amorphous InGaZnO4 at zero adsorbate coverage, etch step HBr(g) → Br (on 2 Zn) + H (on 1 O) (HBr splitting its H-Br bond, starting over In and O), simulation cell with a 1.16 nm² cross-section parallel to the surface | rev-vdW-DF2//r²SCAN+rVV10 (remark: not checked against measurements; one patch of a glass that a learned potential made) | reaction energy relative to the separated reactants: -2.47 eV
reaction in water of the HF2⁻ anion with the silicon nitride model compound Si(NH2)2F-NH2 to break the Si–N bond, associative pathway, 3 additional explicit waters, etchant concentration 1 mol/L | LC-ωPBE-D3(BJ)/SMD//B3LYP-D4 (remark: this method missed its lab check; the change with temperature is unreliable; ωB97M-V's Si-N barriers are far below those from measured etch rates) | lg(k/s⁻¹) per bond from Eyring theory at 80 °C and c(etchant) = 1 mol/L: 5.3